Simulation summary

[r2SCAN] ZrNa₂Cl₆ (No. 148): hole mass (harmonic mean over directions) = 1.515 m_e
[r2SCAN] Mg₃Sc (No. 194): formation energy = -0.04 eV per atom
[r2SCAN] MAX-phase GaMo₂C, +1% biaxial strain in the (0001) plane: lowest optical phonon at the zone centre (negative if imaginary) = 82.01 cm⁻¹
[RPA@r²SCAN] InTi₂P (No. 194): formation energy = -0.73 eV per atom
[PET-MAD-S 1.6 (machine-learned potential)] TiZr₂HfN₄ (No. 187): formation energy = -1.91 eV per atom
[r2SCAN] Cd₂AgSc (No. 225): lowest optical phonon at the zone centre (negative if imaginary) = 105.8 cm⁻¹
[HSE06] Cd₂Pb₂SeSTe₂ (No. 6): lowest optical phonon at the zone centre (negative if imaginary) = 32.44 cm⁻¹
[r2SCAN] ScRhZnAu (Pmmm): volume = 15.9 Å³ per atom
[HISS] Pt₂PdRh₃La₃Ca₃ (No. 5): volume = 23.5 Å³ per atom
[HSE06] GaNi₂Ti₃ (No. 123): bulk modulus = 147 GPa
[PBEsol+SOC] MnFeCoSn (Pmmm): density of states within about 0.2 eV of the Fermi level = 1.004 states/eV per atom, largest spin moment on one atom = 2.859 μB, largest orbital moment on one atom, in size = 0.075 μB
[HSE06] ZrGa2Al (I-4m2): volume = 17.3 Å³ per atom
[PET-OMAD-S (machine-learned potential)] CdAg₂SiS₄ (No. 31) (remark: without LO-TO splitting): highest zone-center phonon = 512 cm⁻¹
[LDA] W (P6/mmm): density of states within about 0.2 eV of the Fermi level = 1.283 states/eV per atom, mean Fermi velocity = 3.815 10⁵ m/s
[SevenNet-0 (machine-learned potential)] PbGeSTe (No. 8) (remark: doubtful: it relaxed to a cell whose proportions differ from the given one's by over 8%): shear modulus (Hill average) = 11.41 GPa, Young's modulus (Hill average) = 30.16 GPa, Poisson's ratio (Hill average) = 0.322, longitudinal speed of sound in a polycrystal = 2.666 km/s, transverse speed of sound in a polycrystal = 1.367 km/s, elastic Debye temperature = 146.9 K
[PBEsol] TiSrF₆ (No. 148): formation energy = -3.66 eV per atom
[r2SCAN] OsMn₂Si (No. 216) (remark: not the ground state; doubtful: the run may have ended in a false, metastable or unconverged electronic or spin state): density of states within about 0.2 eV of the Fermi level = 0.590 states/eV per atom, mean Fermi velocity = 3.202 10⁵ m/s, spin polarisation near the Fermi level = -41.75 %, largest spin moment on one atom = 3.819 μB
[OFR2] Ca2HgZnS4 (R3m): volume = 26.1 Å³ per atom
[r²SCAN+rVV10] CuPdLa₂ (No. 123): calculated band gap = 0.00 eV
[HSE06] BaY2O4 (Cmcm): volume = 15.7 Å³ per atom
[HSE06] MnRh2Al3 (P4/mmm), +2% biaxial strain in the (110) plane (remark: without LO-TO splitting): highest zone-center phonon = 383 cm⁻¹
[HSE06] Al₂RhNi (No. 225): calculated band gap = 0.00 eV
[PBEsol] Bi₂GaScS₆ (No. 6): lattice constant a = 6.200 Å, lattice constant b = 3.770 Å, lattice constant c = 10.59 Å, density = 5.014 g/cm³, mean distance to the nearest neighbour = 2.544 Å, β of the conventional cell = 104.1 °
[r2SCAN] Zn₂Ca (No. 74): volume = 20.6 Å³ per atom